dehydrated a-SiO2 (1.4 free OH nm⁻², strained and exposed Si), (tert-butyl)phosphine adsorbed, 1.45 nm² cell; r2SCAN+rVV10 (remark: one patch of a glass that a learned potential made; the slab has a lower form); d(P_ads–Si_surf), shortest: 2.32 Å; net Bader charge of the adsorbed molecule: 0.13 e
Zr adatom on Al-terminated D023 Al3Zr(110), ideal cut, lowest-energy termination; r²SCAN (remark: this method missed its lab check on pure metals' adatoms; its lowest form is Zr on Al's site plus Al adatom; a lower path may exist; uses lower magnetic states in which it wasn't relaxed); E_m (⊥ [-110]): 1.54 eV; diffusion activation energy normal to [-110], including the defect formation energy, for the stoichiometric crystal at 300 °C: 3.06 eV; energy barrier for migration transverse to [-110] from the lowest metastable minimum on the path: 1.40 eV
the reaction SiH2Cl* → SiH2* + Cl* on W(110); RPBE//rev-vdW-DF2; E_TS − E_IS, with the adsorbed reactant as initial state: 0.50 eV
dissociation of adsorbed NH2NH into adsorbed NH2N and H on Ir(211); RPBE//rev-vdW-DF2; E_TS − E_IS, with the adsorbed reactant as initial state: 1.11 eV